CsNa<sub>2</sub>BiSe<sub>4</sub> [I-42m] | vdW-DF-cx (remark: without LO-TO splitting) | highest-frequency Γ mode without LO–TO splitting 209 cm-1
Ca4Ir2NiPtN4 [Fmmm] | PET-OMat-S (machine-learned potential) (remark: without LO-TO splitting) | highest-frequency Γ mode without LO–TO splitting 929 cm-1
Ti4AlGa [Cmmm] | PET-OMat-S (machine-learned potential) (remark: without LO-TO splitting) | highest-frequency Γ mode without LO–TO splitting 332 cm-1
In<sub>4</sub>GaN<sub>4</sub>As [I-4m2] | MACE-MPA-0 (machine-learned potential) (remark: without LO-TO splitting) | highest-frequency Γ mode without LO–TO splitting 532 cm-1